Simulation summary

When Re_Mo + H adatom pair in a suspended 2H-MoSe2 monolayer is calculated with r²SCAN+rVV10 (remark: the carrier is lower when delocalised; the same atoms are lower as another defect; such values missed their lab check), the transition level ε(0/-1) measured from the VBM is 2.05 eV, the transition level ε(0/-1) measured down from the CBM is -0.48 eV and the (0/-1) transition level referenced to vacuum is -3.53 eV.
When a chromium interstitial (Cr_i) in 2H-tungsten(IV) sulfide (P63/mmc, No. 194) is calculated with DD-RSH-CAM (remark: a lower state may be missing; a less sure level; may be too deep; less sure for a partly filled d or f shell; this method missed its lab check), the transition level ε(+1/0) measured from the VBM is 1.50 eV and the transition level ε(+1/0) measured down from the CBM is 0.12 eV.
When an interstitial In atom in sp²-bonded a-BN (averaged over cells with only the lowest-energy site of each counted) is calculated with r²SCAN+rVV10 on r²SCAN geometries (remark: not checked against measurements; the glass is a bond-switching model; charge or spin leaves the guest in some cells; an electronic state is unsure; inside a band), the transition level ε(+3/+2) measured from the VBM is -1.14 eV.
When a gold interstitial (Au_i) in 4H-carborundum (M_tot = 1 μ_B at q = 0, M_tot = 0 μ_B at q = -1, metastable state at q = 0) is calculated with DD-r²SCAN (remark: one charge is never the lowest (negative U)), the transition level ε(0/-1) measured from the VBM is 2.36 eV and the transition level ε(0/-1) measured down from the CBM is 1.14 eV.
We ran r²SCAN with HSE06 band edges on an arsenic interstitial (As_i) in beta-trisilicon tetranitride (remark: a lower state may be missing; the host's gap may be too narrow) and found that its transition level ε(-1/-3) measured from the VBM is 4.43 eV and its transition level ε(-1/-3) measured down from the CBM is 1.34 eV.
When germanium atom replacing tin in a free-standing 1T-SnS2 monolayer is calculated with dielectric-dependent range-separated hybrid r²SCAN (remark: such values missed their lab check), the transition level ε(-1/-2) measured from the VBM is 3.69 eV, the transition level ε(-1/-2) measured down from the CBM is -0.10 eV, the (-1/-2) transition level referenced to vacuum is -4.34 eV, the transition level ε(+2/0) measured from the VBM is 0.82 eV, the transition level ε(+2/0) measured down from the CBM is 2.77 eV and the (+2/0) transition level referenced to vacuum is -7.21 eV.
Experimentally, Si (Fd-3m) has a defect level above the valence band of 0.77 eV (for Ni, 300 K, acceptor). When a nickel substitutional (Ni_Si) in elemental silicon is calculated with G0W0@r²SCAN + r²SCAN relaxation energies (remark: less sure for a partly filled d or f shell; not converged with the cell's size; not checked against measurements), the transition level ε(0/-1) measured from the VBM is 0.79 eV.
We ran DD-RSH-CAM on phosphorus on the hafnium site (P_Hf) in orthorhombic hafnium zirconate (Cmmm, No. 65) (remark: this method missed its lab check) and found that its transition level ε(+1/-1) measured from the VBM is 4.40 eV and its transition level ε(+1/-1) measured down from the CBM is 2.05 eV.